DFT results

PBEsol+SOC gives manganese substituting for silicon in 1T-silicon ditelluride (1 in 9) (remark: doubtful) a density of states within about 0.4 eV of the Fermi energy of 0.423 states/eV per atom and a net magnetic moment of the simulation cell (spin only) of 2.482 Bohr magnetons.
HSE06 hybrid DFT gives NiCo2Fe9Mn3 in Cm a density of states within about 0.4 eV of the Fermi energy of 0.404 states/eV per atom, a spin polarisation in the vicinity of the Fermi level of -51.05 % and a highest spin magnetic moment among all atomic sites of 3.433 Bohr magnetons.
HSE06+D3(BJ) predicts that niobium substituting for tantalum (next to 1 S and 5 Se) in WTaSSe3 in Cm (1 in 4) has a density of states within about 0.4 eV of the Fermi energy of 0.287 states/eV per atom.
GGA-PBEsol gives Pt3PdNb6Ta6 in R3 a density of states within about 0.4 eV of the Fermi energy of 1.019 states/eV per atom and a ΔH_mix relative to Ta3Nb3Pt2 (R32) and Ta3Nb3Pd2 (R32) of -0.082 meV/atom.